Simulation summary

As_Si in the film at the a-Ti₀.₅₀Si₀.₅₀/Si interface (wide sample 5, site 11, coordination: 4 Ti, 3 Si) | r2SCAN meta-GGA | volume added by the dopant 3.76 Å³ | energy left once the dopant is taken out 0.00017 eV | volume change left once the dopant is taken out, in size 0.35 Å³
boron replacing silicon at site 4, surrounded by 3 Ti, 2 Ge and 2 Si, in an amorphous Ti₀.₅₀(Si,Ge)0.50 film contacting Si₀.₅Ge₀.₅ (sample 4) | r2SCAN meta-GGA | volume added by the dopant -2.55 Å³ | energy left once the dopant is taken out 0.00047 eV | volume change left once the dopant is taken out, in size 0.47 Å³
O-covered Au(111) | HSE06 (our DFT code, free layers: 3, k points: 16, layers: 7, vacuum ang: 18) | O adsorption energy at 1/4 ML 0.27 eV | change in work function at 1/4 ML 0.62 eV
a (10-15) grain boundary in Ru with S for its roomy atom | r2SCAN (VASP, on a learned potential's structure, cutoff ev: 450, mesh ang: 32, semicore: True) | segregation energy per defect -1.31 eV | boundary energy 1.28 J/m²
CO leaving F(H3SiO)2Si-OCF | MP2 (Psi4, basis: jun-cc-pV(Q+d)Z) | reaction energy -2.563 eV
O/Mo(110) at -2% strain | RPA (GPAW, k points: 12) | O adsorption energy from 1/2 to 1 ML -3.46 eV
Cu Σ3(110) twist GB (structure 2) containing interstitial S at site 3 and a monovacancy on the small-volume site | r2SCAN (VASP, on a learned potential's structure, grain ang: 13, mesh ang: 42, relaxed ang: 8) | segregation energy per defect -0.9 eV
O₂ on pristine V(110) | the mean of r2SCAN and BEEF-vdW | O2 dissociation barrier 0.00 eV | O2 dissociative adsorption energy -10.29 eV | work function before O2 arrives 4.93 eV
O hopping along O-V(for Si⁴⁺)-CH2(for O) in amorphous SiO2, model A (around 55: Si-O-Si 132° and 126°) | PET-MAD (a learned potential) | migration barrier 0 eV
P substituting for Si in atomic layer 2 of the interface between amorphous Ti₀.₅₀Si₀.₅₀ and Si (site 2, coordinated by 1 Ti and 4 Si, sample 26) | HSE06+SOC | segregation energy from the bulk -0.55 eV | shift of the electron barrier -0.108 eV
-3%-strained Tc(1 ML)/Pd(111) surface with adsorbed oxygen | the mean of r2SCAN and BEEF-vdW | O adsorption energy at 1/4 ML -3.60 eV | O adsorption energy from 1/4 to 1/2 ML -3.31 eV | O adsorption energy from 1/2 to 1 ML -2.91 eV | change in work function at 1/4 ML -0.02 eV | upright O vibration at 1/4 ML 490 cm⁻¹ | energy of swapping the top two layers under oxygen 0.77 eV/atom
O2 on Co(0001), bare | HSE06 (VASP) | O2 dissociation barrier 0.15 eV | O2 dissociative adsorption energy -4.73 eV | work function before O2 arrives 4.84 eV
a Σ3(111) grain boundary in Mo with O in hole 3, in a 2-fold cell | r2SCAN (CP2K, on a learned potential's structure) | specific resistance 0.938 fΩ m²
sample 4 of an amorphous Ti₀.₃₃(Si,Ge)0.67 contact on Si₀.₅Ge₀.₅ with the C dopant next to 1 Ti at void site 2 of the film | r2SCAN meta-GGA | volume added by the dopant -1.23 Å³ | energy left once the dopant is taken out 0.00086 eV | volume change left once the dopant is taken out, in size 0.088 Å³
oxygen on a monolayer of Ru on Ir on Rh(111) | the mean of r2SCAN and BEEF-vdW | O adsorption energy at 1/4 ML -2.81 eV | upright O vibration at 1/4 ML 487 cm⁻¹ | energy of swapping the top two layers under oxygen 0.32 eV/atom
Si⁰–Si²⁺–O pathway for silicon migration in model D of the Si(110)–SiO₂ interface (case 25: r_Si–Si = 2.35 Å, θ_Si–O–Si = 134°) | r2SCAN (CP2K, on a learned potential's structure, mesh: 2) | formation energy relative to the atom in crystalline Si 2.49 eV
a-Ti₀.₅₀Si₀.₅₀/Si (contact sample 21, dopant: Se_Si, plane 3, site 2, NN: 4 Si) | HSE06+SOC | segregation energy from the bulk -1.51 eV | shift of the electron barrier -0.624 eV
a-Ti₀.₅₀(Si,Ge)0.50/Si₀.₅Ge₀.₅ interface with P replacing Ge at site 3 of the amorphous film (5 Ti and 2 Ge neighbours, sample 3) | HSE06 (our DFT code, unrelaxed, k points: 2) | segregation energy from the bulk -1.57 eV | shift of the electron barrier 0.012 eV
formation of H₃Si–SiH₂–PH₂ from SiH₂ and H₃Si–PH₂ by insertion | CCSD(T) at the basis limit | insertion barrier -16.03 kJ/mol | reaction energy -226.43 kJ/mol
a-Ti₀.₅₀Si₀.₅₀/Si (contact sample 1, dopant: Al_Si, plane 5, site 2, NN: 4 Si) | HSE06+SOC | segregation energy from the bulk -0.79 eV | shift of the electron barrier 0.869 eV
O2 on a monolayer of Pt on Ir(111), bare | BEEF-vdW (Quantum ESPRESSO) | O2 dissociation barrier 0.44 eV | O2 dissociative adsorption energy -0.99 eV | work function before O2 arrives 5.73 eV
+3%-strained Re(1 ML)/Rh(111) surface with adsorbed oxygen | the mean of r2SCAN and BEEF-vdW | O adsorption energy at 1/4 ML -3.55 eV | change in work function at 1/4 ML -0.09 eV | energy of swapping the top two layers under oxygen 0.22 eV/atom
O/Pd(111) at +1% strain | r2SCAN (VASP, free layers: 2, k points: 12, layers: 4) | O adsorption energy at 1/4 ML -1.65 eV | upright O vibration at 1/4 ML 457 cm⁻¹
Σ5(310) GB in Ir with interstitial B at site 1 | r2SCAN (CP2K, on a learned potential's structure, mesh ang: 28, transmission mesh ang: 130) | specific resistance 0.759 fΩ m²
-1.3%-strained Rh(1 ML)/Pt(111) surface with adsorbed oxygen | r2SCAN (VASP, four layers) | O adsorption energy at 1/4 ML -2.67 eV | change in work function at 1/4 ML 0.38 eV
O/Ni(111) after exposure to 100 L of O₂ at 250 K | kinetic Monte Carlo on BEEF-vdW (Quantum ESPRESSO) | oxygen coverage 0.25 ML
Ga substituting for Si in atomic layer 2 of the interface between amorphous Ti₀.₅₀Si₀.₅₀ and Si (site 2, coordinated by 1 Ti and 4 Si, sample 7) | r2SCAN (VASP, relaxed, force limit: 0.01) | segregation energy from the bulk -0.79 eV | shift of the electron barrier 0.113 eV | volume added by the dopant -1.15 Å³
formation of H₃Si–SnCl₂–GeH₃ from SnCl₂ and H₃Si–GeH₃ by insertion | ωB97M-V (Psi4) | insertion barrier 147.78 kJ/mol
a Σ3(111) grain boundary in Co with N in hole 1, in a 4-fold cell | r2SCAN (our DFT code, mesh ang: 32) | segregation energy per defect -0.35 eV
O₂/Re(0001) system at 1/4 ML O precoverage | r2SCAN (VASP) | O2 dissociation barrier 0.00 eV | O2 dissociative adsorption energy -7.18 eV
Co Σ11(113) with H_i at GB site 1 | r2SCAN (VASP, cutoff ev: 450, mesh ang: 32) | segregation energy per defect -0.11 eV
O/W(110) after exposure to 3 L of O₂ at 300 K | kinetic Monte Carlo on the mean of r2SCAN and BEEF-vdW | oxygen coverage 0.35 ML